Calculations on hexagonal FeInO₃ (P6₃/mmc, No. 194) with r2SCAN yield a total magnetic moment per atom of 0.0 μ_B/atom.
Calculations on monoclinic V₂SiO₆ (P2₁/c, No. 14) with r2SCAN+U yield a total magnetic moment per atom of 0.1 μ_B/atom.